Within r2SCAN, an O atom (bonded to 2 In and 1 Zn; 3.94 Å from the defect) at interstitial H (charge +1; as a hydroxyl; nearest metals Zn at 2.5 Å, Ga at 2.7 Å, In at 2.8 Å, Zn at 2.9 Å and Zn at 3.0 Å) in low-density a-InGaZnO4 model with ρ = 5.53 g·cm⁻³ (remark: not checked against measurements; a learned potential made the glass; without the cell's charged background, about 0.2 eV higher per unit of positive charge; with the core hole its sign may differ) is found to have an initial-state O 1s core-level shift (CLS) from the mean O binding energy in the defect-free film of 0.00 eV and a ΔEB(O 1s, initial state) with respect to the same site in the defect-free cell of 0.17 eV.